Simulation summary

Formula  Space group  Case  Theory  Formation energy [eV]
kesterite-type SnZnCu2Se4  -  neutral Cu vacancy, μ_Cu at the Cu-rich limit  r²SCAN  0.25
tetragonal SnZnMgO4  P4122, tetragonal  neutral Zn vacancy, μ_Zn at the Zn-rich limit  r²SCAN  7.41
tetragonal Ag2KPS4  I-42m, tetragonal  neutral Ag vacancy, μ_Ag at the Ag-rich limit  r²SCAN  0.37
triclinic TaMnO4  P-1, triclinic  neutral Ta vacancy, μ_Ta at the Ta-rich limit  r²SCAN  11.19
Sc2PdAl8  P4/mmm  neutral Sc vacancy, Sc-rich  LDA  2.34
cooperite (PtS)  -  neutral S vacancy, μ_S at the S-rich limit  r²SCAN  3.85
monoclinic InSc3S6  C2/c, monoclinic  neutral S vacancy, μ_S at the S-rich limit  r²SCAN  2.83
monoclinic Sr2SiS4  P21/m, monoclinic  neutral S vacancy, μ_S at the S-rich limit  r²SCAN  3.01